hydroxylated monoclinic HfO2(-111), with 2.3 terminal OH and 2.3 bridging OH per nm², F atom (bonded to Si, and to Hf of the surface) of intact adsorbed SiF2, coverage 0.76 per nm² by r2SCAN+rVV10 -> bond length F-Si 1.69 Å, bond length F-Hf (to the surface) 2.46 Å, height above the adsorbate-free surface's top heavy atom 0.7 Å